Task: estimate the rev-vdW-DF2 result for Ba8Bi3C6H6Te3I4F15 (P3).
Answer: mass density 5.25 g/cc and energy relative to competing phases 30 meV per atom

Q: What does r2SCAN+rVV10 give for SrPb4Se5 (R-3m)?
A: The mean atomic volume is 29.3 A^3/atom.

Q: What does r²SCAN give for KInW$_2$O$_8$ (P-3m1) (remark: without LO-TO splitting)?
A: The highest optical phonon frequency at Γ is 1018 cm⁻¹.

Task: estimate the r²SCAN result for TiOs3B8 (P63/mmc).
Answer: ρ$_{ph}$(300 K) along the best-conducting direction (r2SCAN) 4.14 μΩ·cm, resistivity ratio of the least conductive to the most conductive direction at the r2SCAN level 14.10, phonon contribution to the resistivity at 77 K (Ziman formula, r2SCAN meta-GGA) 0.83 μΩ·cm, temperature coefficient of resistivity (TCR) due to electron-phonon scattering at 300 K 0.497 % per K, r2SCAN Drude scattering time τ at 300 K 19.7 fs and ħω_p (r²SCAN) 4.78 eV

Task: estimate the r2SCAN+rVV10 result for ScTiN$_2$ (P4/nmm).
Answer: incompressibility 250 GPa

Task: estimate the PBEsol result for Hf$_3$TiB$_4$N$_2$ (P-6m2).
Answer: incompressibility 269 GPa

Task: estimate the r²SCAN result for the (112) surface of YRe2AlC (Cmcm).
Answer: WF 4.13 eV

Task: estimate the r²SCAN result for AcScO$_3$ (11-20) (R-3c).
Answer: surface formation energy 1.25 J/m²

Q: What does r²SCAN give for rock-salt AlP (Fm-3m)?
A: The shear modulus is 59 GPa and the modulus of elasticity is 151 GPa.

Q: What does HSE06 give for MgZnTe$_2$ (R3m) (carriers: electrons)?
A: The HSE06 conduction-band effective mass in the light-mass direction is 0.13 m_0, the largest principal electron effective mass (HSE06) is 0.22 m_0, the assured electron density-of-states effective mass (HSE06) is 0.15 m_0, the HSE06 Fermi surface complexity factor for electrons is 1, the assured n-type complexity factor calculated with the HSE06 hybrid functional is 1 and the minimum vertical separation between the two lowest conduction bands near the CBM (HSE06) is 1.42 eV.

Q: What does phonons at Γ and the response to a field (r2SCAN) give for RbCu$_2$VTe$_4$ (Ama2) (temperature: 300, bands: hse06, carriers: electrons, doping: 19)?
A: The low-frequency dielectric constant used as input to AMSET is 11.7 and the effective PO phonon energy ħω_PO is 8 meV.

Q: What does r2SCAN+rVV10 give for TiSCl (Pmmn)?
A: The chroma √(a*² + b*²) is 10, the L* colour parameter is 51, the CIE a* is -7, the b* is -7, the minimum ħω_p over polarizations is 0.26 eV and the intermediate-to-maximum principal plasma frequency ratio is 0.40.

Task: estimate the r²SCAN result for Zr$_3$CdO (Cmcm).
Answer: mean atomic volume 18.2 A^3/atom

Q: What does G0W0@r2SCAN, with spin-orbit coupling where it matters, at 300 K give for alpha-PbO2-type GeO2 (Pbcn) (start: r²SCAN, carriers: holes)?
A: The hole DOS effective mass (G0W0) is 3.91 m_0.

Task: estimate the r²SCAN result for ScAl$_{19}$N$_{18}$ (P3m1).
Answer: magnetic moment per atom 0.00 μ_B/atom

Q: What does r2SCAN, at 300 K with vibrations give for Si7C (P-43m)?
A: The equilibrium volume at 300 K (r2SCAN + phonons) is 17.41 A^3/atom.

Q: What does Boltzmann equation in r2SCAN+U give for gamma-Cu$_2$V$_2$O$_7$?
A: The proportion of κ$_{lat}$ due to intermode phonon tunnelling at 300 K (Boltzmann transport, r²SCAN+U) is 21.00 % and the mean fractional linewidth ⟨Γ/ω⟩ at T = 300 K from the r2SCAN+U phonon Boltzmann equation is 3.30 %.

Q: What does r2SCAN+rVV10 give for Zn$_3$Sn$_2$P$_4$Te (Cmc2$_1$)?
A: The shear modulus is 38 GPa and the modulus of elasticity is 96 GPa.

Task: estimate the r²SCAN result for Zr$_2$Ge (I4/mcm) (spin-orbit: if heavy).
Answer: ρ(300 K) for 8 nm × 8 nm wire (r2SCAN, SOC-corrected where applicable) 17.9 μΩ·cm

Q: What does r²SCAN give for Cd4SeS3 (P-43m)?
A: The shear modulus is 16 GPa and the modulus of elasticity is 45 GPa.

Q: What does r2SCAN+rVV10 give for Ta9As (P4/nmm)?
A: The calculated E$_{gap}$ is 0.00 eV.

Task: estimate the r2SCAN's bands fitted to HSE06's (with spin-orbit coupling) result for PdGeS (P2$_1$3) (temperature: 600, bands: hse06, carriers: holes, doping: 19).
Answer: HSE06 band gap of the underlying bands, including spin–orbit coupling 0.54 eV

Task: estimate the r2SCAN+U result for NiV$_2$O$_6$ (C2/m).
Answer: mass density 4.29 g/cc and energy relative to competing phases 11 meV per atom

Q: What does r²SCAN give for TlTaO$_3$ (Fd-3m)?
A: The magnetic moment per atom is 0.00 μ_B/atom.

Task: estimate the r²SCAN result for Mg$_4$P$_6$N$_{12}$Te (111) (I-43m) (remark: may be polar).
Answer: surface formation energy 2.26 J/m²

Q: What does HSE06 give for Si$_3$F$_{10}$ (P2$_1$)?
A: The calculated E$_{gap}$ is 3.99 eV.

Task: estimate the Ziman's formula (on r2SCAN's electron-phonon coupling, with PBEsol's spin-orbit correction) result for Rh$_3$GaBi$_2$ (P-62m) (spin-orbit: if heavy).
Answer: r2SCAN phonon-limited temperature coefficient of resistivity α at 300 K with any correction for spin-orbit coupling 0.346 % per K

Task: estimate the Boltzmann equation in r2SCAN result for RbTlCu$_2$Ge$_2$S$_6$ (P4cc) (temperature: 300).
Answer: mode-averaged phonon linewidth normalized by frequency at 300 K with the r2SCAN meta-GGA 4.7 % and off-diagonal share of κ$_{lat}$ at 300 K with the r2SCAN meta-GGA 45 %

Task: estimate the r²SCAN result for ScGeSbTe$_4$ (Pnma).
Answer: mass density 5.55 g/cc, energy relative to competing phases 55 meV per atom and E$_{coh}$ per atom 3.32 eV per atom

Q: What does r2SCAN+rVV10 give for AgBi$_3$ (01-12) (R-3m) (remark: perhaps lowered by a distortion)?
A: The surface formation energy is 0.60 J/m².

Task: estimate the r²SCAN result for CsRh$_2$P$_2$ (I4/mmm).
Answer: mass density 5.96 g/cc, energy relative to competing phases -115 meV per atom, E$_{coh}$ per atom 4.54 eV per atom and Fermi-level density of states 0.27 per eV per atom

Task: estimate the r²SCAN result for Sr4Ti4O11 (P4/mmm).
Answer: mass density 4.99 g/cc, energy relative to competing phases 8 meV per atom, E$_{coh}$ per atom 6.35 eV per atom and Fermi-level density of states 0.21 per eV per atom